Ti4CoBi2 (space group C2/c), neutral Co vacancy, 28-atom cell | GGA-PBEsol (remark: doubtful: it relaxed to a cell whose proportions differ from the given one's by over 8%) | D(E) averaged from about 0.4 eV below to about 0.4 eV above E$_F$ 1.096 states/eV per atom